Calculated properties

Ag at the Σ3(111)[1-10] coherent twin boundary in fcc Rh, boundary loaded with 1.33 solute atoms per nm² | DFT-PBEsol (remark: the same calculation in r2SCAN missed its lab check) | segregation energy from its most stable site in bulk Rh (negative if bound) (most stable site): -0.09 eV